With DFT (PBE), we obtain for orthorhombic palladium monosilicide a density of states N(E) averaged over approximately E_F ± 0.4 eV of 0.272 states/eV per atom.

Calculations on SiGe2C2 in Cm, no. 8 with DFT (PBEsol) (remark: doubtful: it includes the strain energy of another functional's geometry) yield a formation enthalpy of 0.77 eV atom⁻¹.

Calculations on a neutral S(Mo) center in ZrMoS4 in Pmma, no. 51 (24-atom cell, from the pure elements) with DFT (LDA) yield an E_form of 3.60 eV.

With DFT (LDA), we obtain for a sheet of cadmium dichloride (CdCl2) in R-3m, no. 166 (2 layers) an electron affinity (EA) of 4.68 eV.

With PET-OMat-S (machine-learned potential), we obtain for a neutral V(C) center in columbium carbide (NbC) in F-43m, no. 216 (32-atom cell, C-rich) an E_form of 1.14 eV.

Calculations on HfWCo(110) surface in Fmmm, no. 69 (4.3 Å film) with DFT (PBEsol) yield a density of states N(E) averaged over approximately E_F ± 0.2 eV of 1.292 states/eV per atom.

Calculations on tetragonal zirconium(IV) oxide(100) surface (5.4 Å film) with vdW-DF-cx yield an ionization potential (IP) of 5.06 eV.

With PBE0, we obtain for In3Ga2As5(100) surface in Imm2, no. 44 (6.3 Å film) an electron affinity (EA) of 4.06 eV.